Computed values

SnGeSi2O8 (Pm) (+2.4% uniaxial strain along [001]) was studied in DFT-PBEsol, where its average electron effective mass equals 0.32 m₀.
Ga₂AlSbAs₂ (Imm2, #44) was studied in PBEsol+D3 (remark: doubtful: the gap is so narrow that the bands may be inverted), where its average electron effective mass equals 0.02 m₀.
Within DFT-PBEsol, HfZr₂O₆ (I4/mmm, #139) (at 12 GPa) is found to have an average electron effective mass of 0.75 m₀.
HfZr3O8 (P-4m2) was studied in DFT-PBE, where its average electron effective mass equals 0.90 m₀.
Within DFT-PBE, HgZn₅S₄Se₂ (Cm, #8) (+1% biaxial strain in the (001) plane) is found to have an average electron effective mass of 0.11 m₀.
hexagonal La2O3 (P-3m1) was studied in DFT-PBEsol (remark: doubtful), where its average electron effective mass equals 1.28 m₀.
21R-SiC (R3m, #160) (-2% biaxial strain in the (0001) plane) was studied in DFT-PBEsol, where its average electron effective mass equals 0.50 m₀. Experiment gives unstrained SiC (alpha, wurtzite, P63mc) an electron mass of 0.6 m_e (300 K).
WO₃ (Cmcm, #63) was studied in DFT-PBE, where its average electron effective mass equals 0.37 m₀. In experiments on WO3 (P21/c), the electron mass is 0.9 m_e (298 K, approximate value).
GaAl2N3 (Immm) (+1.6% uniaxial strain along [100]) was studied in DFT-PBEsol (remark: doubtful), where its average electron effective mass equals 0.37 m₀.
Ga₂SeS (P6̄m2, #187) (+1% uniaxial strain along [1-100]) was studied in optB88-vdW, where its average electron effective mass equals 0.14 m₀.
NaLiIr₂O₄ (P2/m, #10) was studied in DFT-PBE, where its average electron effective mass equals 1.21 m₀.
Within DFT-PBE, LaYAl₂O₆ (I4̄2m, #121) (-1.5% biaxial strain in the (001) plane) is found to have an average electron effective mass of 0.65 m₀.
Within mBJ, Sc₅AlN₆ (C2/m, #12) (remark: doubtful) is found to have an average electron effective mass of 0.38 m₀.
Within LAK, PbGeSSe (Pmc21) (-1% biaxial strain in the (010) plane) (remark: doubtful: it relaxed to a cell whose proportions differ from the given one's by over 8%) is found to have an average electron effective mass of 0.36 m₀.
Within PBE+D3, SnGeSi₄N₈ (Pm, #6) (-1.2% uniaxial strain along [100]) is found to have an average electron effective mass of 0.47 m₀.
arsenopyrite (FeAsS) (-3% biaxial strain in the (100) plane, other dimensions held) was studied in optB88-vdW, where its average electron effective mass equals 2.41 m₀.